DFT results

AlB₄N₃P₂ in Cm, no. 8; vdW-DF-cx (remark: doubtful: it includes the strain energy of another functional's geometry); energy of formation: -0.55 eV/atom
ScRb₂CsP₂O₈ in P3̄m1, no. 164; SevenNet-l3i5 (machine-learned potential); energy of formation: -2.54 eV/atom
CoLa in R3̄m, no. 166; DFT (LDA) (remark: doubtful: it includes the strain energy of another functional's geometry); energy of formation: -0.05 eV/atom
Al₄In₃SbAs₆ in Cm, no. 8; DFT (LDA) (remark: doubtful: it includes the strain energy of another functional's geometry); energy of formation: -0.30 eV/atom
AuBa₂Si in R3m, no. 160; DFT-HSE06 (remark: doubtful: it includes the strain energy of another functional's geometry); energy of formation: -0.54 eV/atom
Ce₂N₂S in P3̄m1, no. 164; PET-OMat-S (machine-learned potential); energy of formation: -1.77 eV/atom
CaSrSi in P4₂/mmc, no. 131; DFT-HSE06 (remark: doubtful: it includes the strain energy of another functional's geometry); energy of formation: -0.41 eV/atom
Fr₃HBrCl in C2/m, no. 12; DFT-r2SCAN; energy of formation: -1.45 eV/atom
AgCuTi₄ in Cmmm, no. 65; SevenNet-0 (machine-learned potential); energy of formation: -0.13 eV/atom
HfZr3Pd8 in Immm; OFR2; energy of formation: -0.77 eV/atom
AlKSiO₄ in I4̄, no. 82; RPA@r²SCAN; energy of formation: -3.06 eV/atom; vs experimental value: K2Al2Si2O8 (phase not stated): formation enthalpy -4217.1 kJ/mol (298 K)
PdRhIn2 in Fm-3m; OFR2; energy of formation: -0.46 eV/atom
SnSiGe4N8 in Pm; r²SCAN+D3(BJ)-ATM (remark: doubtful: it includes the strain energy of another functional's geometry); energy of formation: -0.26 eV/atom
Ru₂LaSiAs in I4mm, no. 107; DFT-r2SCAN; energy of formation: -0.95 eV/atom
Al₄N₃P in P4̄3m, no. 215; DFT-PBEsol; energy of formation: -0.96 eV/atom
ordered Mo₀.₇₅W₀.₂₅O₂ in Pm3̄m, no. 221; optB88-vdW (remark: doubtful: a missing or small moment may come from starting with too little spin, or none); energy of formation: -1.92 eV/atom
ordered CaAuAs₀.₇₅P₀.₂₅ in Fmm2, no. 42; DFT-r2SCAN; energy of formation: -0.96 eV/atom
Ti4Co7Ni in P2/m; TM (remark: doubtful: it includes the strain energy of another functional's geometry); energy of formation: -0.28 eV/atom
BiNa₂IO₆ in Fm3̄m, no. 225; PBEsol+D3(BJ) (remark: doubtful: it includes the strain energy of another functional's geometry); energy of formation: -1.00 eV/atom
MoNb in Imma, no. 74; optPBE-vdW (remark: doubtful: it includes the strain energy of another functional's geometry); energy of formation: -0.12 eV/atom
Pd₂Ta₅ in I4/mmm, no. 139; DFT (LDA) (remark: doubtful: it includes the strain energy of another functional's geometry); energy of formation: -0.21 eV/atom
Al₃Pd₂CuZr₃ in P6̄2m, no. 189; DFT-PBEsol; energy of formation: -0.65 eV/atom
zircon (ZrSiO₄); DFT-PBEsol; energy of formation: -3.25 eV/atom; vs experimental value: formation enthalpy -2033.4 kJ/mol (zircon, 298 K)
Ga₂Hf in P6/mmm, no. 191; DFT-HSE06; energy of formation: -0.38 eV/atom